Zr2CuN3 (R-3m); DFT-HSE06; bulk modulus in HSE06: 201 GPa; shear modulus in HSE06: 59 GPa; Young's modulus in HSE06: 161 GPa
InZn2N (P3m1); DFT-r2SCAN; net moment: 0.00 μB/atom
Al4Si4C7 (R-3m); DFT-r2SCAN; volume: 10.8 Å³/atom
MgMn2Pd3 (Cmme); DFT-r2SCAN; volume: 15.1 Å³/atom